PBE0 gives a Ge-for-Zr substitution adjacent to a Zr vacancy in m-ZrO₂ (remark: Ge_Zr–v_Zr(-6) may not be converged; v_Zr can rearrange into a lower defect) an E_bind for Ge(Zr)⁻² + V(Zr)⁻⁴ -> (Ge(Zr)-V(Zr))⁻⁶ (energy released on pairing) of -0.72 eV.

HSE06 on a learned potential's paths gives Cu migration by the vacancy mechanism in triclinic CuWO4 (space group P-1) (charge: 2, path: the easiest) a barrier height for migration of 1.41 eV.